Calculated properties

With DFT-r2SCAN, we obtain for the (001) surface of anti-Ruddlesden-Popper Sr4Sb2O [I4/mmm] a VBM depth below vacuum of 3.46 eV.
Calculations on the (010) surface of Al(SeH)Se [Pca21] with DFT-r2SCAN yield a VBM depth below vacuum of 6.39 eV.
Calculations on the (100) surface plane of Mn₂O₄Si [Pnma, no. 62] with r2SCAN+U yield a VBM depth below vacuum of 4.52 eV.
With DFT-r2SCAN, we obtain for the (001) surface of stannite Cu2ZnSiTe4 [I-42m] a VBM depth below vacuum of 4.66 eV.
Calculations on the (010) surface plane of Ba(C₆H₄O₂N)(NO₃) [P1̄, no. 2] with r2SCAN+rVV10 yield a VBM depth below vacuum of 7.30 eV.
With DFT-r2SCAN, we obtain for the (100) surface of gamma-P3N5 [Imm2] a VBM depth below vacuum of 7.75 eV.
With DFT-r2SCAN, we obtain for the (001) surface of orthorhombic CaZrO3 [Pnma] a VBM depth below vacuum of 6.13 eV.
Calculations on the (121) surface plane of Ca₂S₄Si [Pnma, no. 62] with DFT-r2SCAN yield a VBM depth below vacuum of 5.58 eV.
Calculations on the (100) surface plane of Mg₂Mn₃O₈ [C2/m, no. 12] with r2SCAN+U yield a VBM depth below vacuum of 5.70 eV.
With DFT-r2SCAN, we obtain for the (211) surface of cubic perovskite SrCrO3 [Pm-3m] a VBM depth below vacuum of 4.75 eV.
Calculations on the (011̄2) surface plane of CuGdO₂ [R3̄m, no. 166] with DFT-r2SCAN yield a VBM depth below vacuum of 4.57 eV.
Calculations on the (10-14) surface of Mg4V2O9 [P-3c1] with r2SCAN+U yield a VBM depth below vacuum of 6.46 eV.